{"formula": "rhombohedral perovskite LaAlO3", "case": "silicon on the oxygen site", "xc": "DD-RSH-CAM", "nearest-neighbour Si–O distance, charge state +6 [Å]": 1.59, "off-center distance of the Si dopant, charge state +6 [Å]": 2.18, "nearest-neighbour Si–O distance, charge state +4 [Å]": 1.79, "off-center distance of the Si dopant, charge state +4 [Å]": 0.80, "nearest-neighbour Si–O distance, charge state +2 [Å]": 1.72, "off-center distance of the Si dopant, charge state +2 [Å]": 0.55}